DFT results

Q: What does PW91 give for InGa2Al3P6 (space group Cm) (remark: doubtful: it includes the strain energy of another functional's geometry)?
A: The energy of mixing ΔE_mix (reference states: GaAlP₂ and InAlP₂, both in space group R3m) is -1.047 meV per atom.